Calculated properties

DFT (PBEsol) run on YZr4N4 (I4/m), P substituting for N, 1 in 16 finished: substitutional energy = 2.53 eV
HISS run on GdSi, (010)-cut slab, t ≈ 8 Å, outermost Gd atoms replaced with La finished: calculated E_gap = 0.00 eV
DFT (r2SCAN) run on BaRh₂Zn₂ (I4/mmm), (100) face, film thickness 6.7 Å finished: DOS within ~0.2 eV of E_F = 0.606 states/eV per atom
DFT (r2SCAN) run on BaCa2O3 (P-3m1) finished: unit cell dimension a = 3.553 Å, c-axis length = 8.852 Å, density ρ = 4.556 g/cm³, mean nearest-neighbour (NN) spacing = 2.493 Å, average distance between Ba and its 6 nearest neighbours = 2.679 Å
TASK run on BeCuGaSe3 (Cm), (010) surface, 7.7 Å film finished: calculated E_gap = 2.23 eV
HSEsol run on Hf₂S₂SeTe (Pm), atomically thin sheet, 2-layer-thick film finished: calculated E_gap = 0.35 eV
rev-vdW-DF2 run on Pb₃SnS₄ (P2₁/m), Sb_Pb defect (site 2 of 3), site fraction 1/12 finished: substitutional energy = 1.39 eV
DFT (PBEsol) run on Y2PdSe (R-3m) finished: volume = 23.5 Å^3/atom
LDA+U run on VOCl (Pmmn), atomically thin sheet, 2-layer-thick film finished: net spin moment = 0.67 Bohr magnetons per atom
DFT (PBEsol) run on AuCuSeS₃ (P2₁/m) finished: hole effective mass m_h* harmonically averaged over directions = 0.931 m0, arithmetic mean of the Voigt and Reuss shear moduli = 27.37 GPa, VRH-averaged elastic modulus E = 68.33 GPa, Poisson's ratio (Hill) = 0.248, aggregate compressional wave velocity V_P = 3.631 km s⁻¹
HSE03 run on Ca₂ScO₃ (Immm), (001) face, film thickness 14.8 Å finished: DOS within ~0.2 eV of E_F = 0.238 states/eV per atom
HISS run on PbSnTe2, (11-20) film, about 9 Å thick ({110} on the underlying cubic axes), with Se for the outermost Te finished: calculated E_gap = 1.18 eV